{"formula": "antiperovskite MgNi₃C", "xc": "vdW-DF2", "net spin moment [Bohr magnetons per atom]": 0.00}
{"formula": "8H hexagonal perovskite LiBa₄Ta₃O₁₂", "xc": "r²SCAN, corrected for spin-orbit coupling", "E_form [eV/atom]": -3.25}